CuTe2 [P-3m1] by r2SCAN+D4 → volume 23.3 Å³ per atom
V₂LiN₃ [P6₃/mcm] by a learned potential, on a structure that the potential relaxed and DFT didn't → volume by a learned potential, on a structure that it relaxed and DFT didn't 8.22 Å³ per atom, formation energy by a learned potential, on a structure that it relaxed and DFT didn't -0.931 eV per atom, energy above rivals by a learned potential, on a structure that it relaxed and DFT didn't 59 meV per atom
Ge2SbAs3 [Pbam] by r2SCAN+rVV10 → calculated band gap 0.62 eV
(311) type-II clathrate silicon surface by DFT-r2SCAN → surface energy 1.21 J/m²; vs measured: Si (diamond, Fd-3m): surface energy 1.38 J/m² (single crystal, (311) face)
GaNi₄Ge₃ [Pmc2₁] by DFT-r2SCAN → magnetic moment 0.00 μB per atom
Mo2SiTeSe5 [P2] by r2SCAN+rVV10 with independent particles and HSE06's gap, at long wavelengths → long-wave birefringence by independent particles 0.620, long-wave refractive index by independent particles 3.00
Be₅Cu₅Pd₂ [P-3m1] by r2SCAN, from the optical spectrum → plasma energy of the free electrons 8.25 eV
Ga15P5Se11 [Cm] by r2SCAN+rVV10 → volume 23.0 Å³ per atom
Al₂SrC₂ [P-3m1] by DFT-r2SCAN → formation energy -0.22 eV per atom
Sn₈LiRb₄TeI₂Cl₁₇ [P1] by HSEsol → magnetic moment 0.00 μB per atom
ScHO [F-43m] by DFT-HSE06 → calculated least direct gap 5.01 eV, density 3.53 g/cm³, energy above competing phases 31 meV/atom
ordered BeGe₀.₅Si₀.₅P₂ [I-4] by DFT-r2SCAN → bulk modulus 95 GPa
(131) Al₃MgDy₄B₁₆ surface [Pmm2] by DFT-r2SCAN → surface energy 2.08 J/m²
Ti₂Cs₃S₂Br₇ [Cmcm] by DFT-r2SCAN → formation energy -1.73 eV per atom
Ga₂MgTe₂Se₂ [R-3m] by r2SCAN+rVV10 → formation energy -0.79 eV per atom
W₂LuCsO₈ [P-3m1] by DFT-r2SCAN → magnetic moment 0.00 μB per atom
Rb₂GeCl₆ [Fm-3m] by r2SCAN+rVV10 → formation energy -1.71 eV per atom
Hf3AlN [Cmcm] by DFT-r2SCAN → ratio of the second-greatest to the greatest of the three principal plasma energies 0.59, share of sunlight that a flat surface absorbs 48 %, transmittance of daylight through a film 10 nm thick 26 %, plasmonic quality −ε1/ε2 at 633 nm 0.00, reflectance at 633 nm 49 %, contrast of the reflectance between polarisations at 633 nm 8 points
ScNi2B2C [Cmcm], (131) surface, no spin by DFT-r2SCAN → surface energy 1.37 J/m²
ordered MgHf₀.₅Ti₀.₅O₃ [R3] by DFT-r2SCAN → shear modulus 87 GPa, Young's modulus 222 GPa
chalcopyrite zinc germanium arsenide by DFT-HSE06 → calculated band gap 0.98 eV; vs measured: band gap 1.15 eV (chalcopyrite, at Γ)
9R diamond (carbon) by DFT-r2SCAN → density 3.53 g/cm³, cohesive energy 7.49 eV/atom; vs measured: C (phase not stated): density 2.3 g/cm³ (less dense of two forms listed), cohesive energy 716.67 kJ/mol (atomisation enthalpy from standard state)
SrNbO3 [Pnma], double counting: following, kelvin: 600, wavelength: 633 by r2SCAN+DMFT at 600 K with no U on the anions → paramagnet's gap in DMFT's optics 0.0 eV, reflectance at 633 nm by DMFT 51 %
HNO₃ [Cm] by DFT-HSE06 → calculated band gap 5.80 eV